- HfGeSi₂O₈ (P2₁, #4): PBEsol (remark: doubtful: the cell and its end members may not have kept one structure) energy relative to the composition-weighted average of HfSiO₄ and GeSiO₄ in their P21 forms 6.788 meV atom⁻¹
- HfGe₃Si₄O₁₆ (P1, #1): MACE-MPA-0 (machine-learned potential) (remark: doubtful: the cell and its end members may not have kept one structure) energy relative to the composition-weighted average of HfSiO₄ and GeSiO₄ in their P21 forms 3.941 meV atom⁻¹